Simulation summary

According to r2SCAN+rVV10//rev-vdW-DF2, the decomposition of surface-bound CH₂N to surface-bound HCN and hydrogen adatom on Ru(101̄5) (remark: the same calculation in rev-vdW-DF2 missed its lab check) has a forward activation barrier from the adsorbed reactant of 0.25 eV.

At the r2SCAN level, a Ga atom (bonded to 4 O; 2.71 Å from the defect) at interstitial H (charge -1; as H on metal; nearest metals Zn at 1.6 Å, Zn at 1.7 Å, Ga at 2.7 Å, In at 2.9 Å and In at 3.3 Å) in amorphous InGaZnO₄ cooled from the melt at 3 K/ps (remark: not checked against measurements; a learned potential made the glass; usually not the lowest form at this charge; without the cell's charged background, about 0.2 eV higher per unit of positive charge; with the core hole its sign may differ) shows an initial-state ΔBE(Ga 1s) vs. the Ga mean in the defect-free film of -0.28 eV and an initial-state ΔBE(Ga 1s) vs. the same atom without the defect of -0.15 eV.

According to RPBE-D3//r2SCAN+rVV10, atomic N adsorbed on hydroxylated monoclinic HfO2(-111), with 2.3 terminal OH, 2.3 bridging OH and 2.3 H2O per nm² (coverage 0.76 per nm², reacted: NOH2 (with H2O from the surface, on Hf)) (remark: not checked against measurements; other products may be lower) has a reactive adsorption energy from the gas (negative if exothermic) of -2.15 eV.

According to r2SCAN+rVV10, the reaction HF(g) → HF(surface, split or whole) on initially bare GaAs(110), after adsorbing 2.2 HF per nm² (1.35 nm² cell) (remark: this method missed its lab check on metals) has a ΔEr averaged over coverage from 0 to this value of -1.06 eV and an avg. reaction energy, initial coverage 0.7 nm⁻², final coverage as stated of -1.10 eV.

According to a mean-field microkinetic model on RPBE//rev-vdW-DF2 (worse than guessing on published processes), thermal ALD of CoSi on Co/Si-terminated CoSi(100) from Co(CH2CHCH2)(CO)3, then Si2Cl6, then H2 (doses: 10 Pa for 2 s then 100 Pa for 10 s then 100 Pa for 10 s, with 5 s purges) (remark: this model missed its lab check; growth from the precursor alone may be false; the model has no sink for the precursor's carbon, so any that stays limits growth; no sign that the precursor is stable; near this end, growth that counts as self-limited may still rise with the dose) has a maximum ALD window temperature in a 50–400 °C scan of 400 °C.

At the HSE06//r2SCAN+rVV10 level, the reaction HCl(g) → Cl(surface) + 1/2 H2(g) on initially bare Si(100), with buckled dimers (p(2×2)), after adsorbing 13.5 Cl per nm² (1.18 nm² cell) (remark: r2SCAN+rVV10 missed its lab check on metals; a rebuilt layer, which a real surface needn't reach) shows a ΔEr averaged over coverage from 0 to this value of -1.02 eV.

At the HSE06+D3(BJ)//r2SCAN+rVV10 level, an Mn_4 cluster adsorbed on the α-cristobalite SiO₂(101) surface at a coverage of 4.9 single silanols/nm² (unreacted with the surface) (remark: the same calculation in r2SCAN+rVV10 missed its lab check; rests on an intact structure that is metastable against reacting with the surface; the program warned about an electronic state; its magnetic state differs between methods) shows an energy of the heaped or upright form less the flat-lying form of -0.89 eV.

According to LDA, P21/c monoclinic HfO₂ with cation-site V (3.12%) and anion-site N (1.56%) (stress-free, one quasi-random Hf31VO63N cell) (remark: not checked against measurements) has an average high-frequency dielectric constant ε∞ of 5.12.